{"compound": "GeSe glass", "system": "reaction Ge-Ge + H2O → Ge-OH + H-Ge of one molecule with one Ge-Ge bond, representative site, bond length 2.5 Å, first shell of attacked Ge: 2 Se + 2 Ge, first shell of leaving Ge: 2 Se + 2 Ge at 92°, 99°, 144° to the bond", "method": "r2SCAN+rVV10", "remark": "a learned potential made the glass", "zero-point energy correction to the pre-reaction complex energy (relative to the free gas and the empty glass) [eV]": 0.07, "zero-point correction to E_TS, with the free gas and the empty glass as reference [eV]": -0.07, "ZPE(products) − ZPE(free reactant molecule) − ZPE(empty glass) [eV]": 0.00}
{"compound": "HfSiO4 glass", "system": "reaction Hf-O + H2S → Hf-SH + H-O of one molecule with one Hf-O bond, at one 2 Å bond selected for a low transition-state energy, attacked Hf coordinated by 6 O, leaving O by 1 Si and 1 Hf, Hf–O–Si angle 164°", "method": "r2SCAN+rVV10", "remark": "a learned potential made the glass; other bonds change too", "zero-point energy correction to the pre-reaction complex energy (relative to the free gas and the empty glass) [eV]": 0.09}
{"compound": "GeSe2 glass", "system": "reaction Ge-Se + H2S → Ge-SH + H-Se of one molecule with one Ge-Se bond, single site chosen for a low-energy product: bond length 2.38 Å, Ge under attack with 4 Se neighbors, departing Se with 2 Ge neighbors and a bond angle of 81°", "method": "r2SCAN+rVV10", "remark": "a learned potential made the glass", "zero-point energy correction to the pre-reaction complex energy (relative to the free gas and the empty glass) [eV]": 0.05, "zero-point correction to E_TS, with the free gas and the empty glass as reference [eV]": 0.02, "ZPE(products) − ZPE(free reactant molecule) − ZPE(empty glass) [eV]": 0.03}